Calculations on the recoil ejection of H from the surface of initially bare Si(100), with buckled dimers (p(2×2)), then modified (added HBr: 1.7 per nm²) (kick along the outward normal to the H atom, which has 1 H-Si bond to the surface and lies 0.64 Å below the highest atom, 1.18 nm² cell at 0 K, one trajectory after a recoil of 3.7 eV) with r2SCAN molecular dynamics yield a normal component of the H kinetic energy after 2.14 fs of 2.59 eV, a normal component of the H kinetic energy after 4.96 fs of 1.15 eV, a normal component of the H kinetic energy after 9.24 fs of 0.50 eV and a normal component of the H kinetic energy after 15.34 fs of 0.24 eV.